DFT results

When TlInF2 (Imma) is calculated with r2SCAN+rVV10 (remark: doubtful: the cell and its end members may not have kept one structure), the excess enthalpy over a mechanical mixture of P4/nmm TlF and P4/nmm InF is -6.046 meV/atom.

We ran HSEsol on ordered CuIn$_{0.5}$Ga$_{0.5}$Se$_{2}$ (I$\bar{4}$2m) and found that its calculated E$_{g}$ is 0.87 eV.

We ran MACE-MPA-0 (machine-learned potential) on Sc2TiGaC (P4/mmm) and found that its K$_{0}$ is 108 GPa.

When Zr$_{2}$P$_{2}$O (C2/m) is calculated with LDA (remark: doubtful: the result may owe much to the strain of another method's geometry), the density of states within about 0.2 eV of the Fermi energy is 0.184 states/eV per atom.

When Na$_{2}$RbH$_{2}$F (I4/mmm) is calculated with HSE06, the calculated E$_{g}$ is 4.86 eV.

When VTaCSe2 (P3m1) (+1.5% biaxial strain in the (11-20) plane, other dimensions held) is calculated with r2SCAN+D3(BJ), the lowest zone-center optical phonon frequency (negative if imaginary) is 104.3 1/cm.

We ran r2SCAN on ordered Mg$_{0.5}$Cd$_{0.5}$S (R3m) (+1% strain applied along the [0001] axis) (remark: without LO-TO splitting) and found that its highest Γ-point phonon frequency is 335 1/cm.

When InK$_{2}$Cl$_{5}$ (C2) (at the lattice parameters of K$_{2}$InBr$_{5}$) is calculated with r2SCAN, the calculated E$_{g}$^dir is 4.213 eV.

When LaPd4Pt (Cmmm) is calculated with r2SCAN-L, the density of states within about 0.2 eV of the Fermi energy is 0.740 states/eV per atom.

We ran HSE06 on Al$_{3}$Ta$_{4}$ (P6/mmm) and found that its volume per atom is 16.5 A^3/atom.

When FrCsKLaI6 (F-43m) is calculated with PBEsol, the volume per atom is 52.1 A^3/atom.

We ran PBEsol on ZnPrLaCa (I4/mmm) and found that its density ρ is 5.189 g/cc, its mean NN distance is 3.251 Å, its cell length a is 5.373 Å, its average distance d$_{avg}$ from La to the 5 nearest atoms is 3.107 Å and its average distance d$_{avg}$ from Pr to the 5 nearest atoms is 3.069 Å.